At the LDA on r2SCAN+rVV10 geometries level, an M-phase (P21/c) HfO2 (-111) film with 6 layers of metal ions and vacuum on both sides (bare, doped with 1 Nb for Hf and 1 N for O per 44 Å² cell, dopants in the outermost cation layer) (remark: not checked against measurements) shows a solution energy (taking up monoclinic NbON and giving off monoclinic HfO2) of 0.107 eV per Nb and a change in vacuum-level offset upon doping (face nearer the dopants minus far face) of -0.20 eV.
According to transition-state theory on r2SCAN+rVV10 (no better than guessing on published processes), the initial uptake of MoCl5 after the inhibitor (dimethylamino)trimethylsilane (100 Pa; a layer with a one-molecule gap in each cell wherever it stays) on bare C54-TiSi2(001) versus amorphous SiO2 with 4.1 OH per nm² (precursor at 10 Pa) (remark: this method missed its lab check on sticking probabilities; first steps on ideal surfaces, not a film's selectivity; one patch of a glass that a learned potential made; the slab has a lower form; this approach missed its lab check on selectivity) has a log10(rate on TiSi2(001) / rate on SiO2) at 250 °C of 6.2.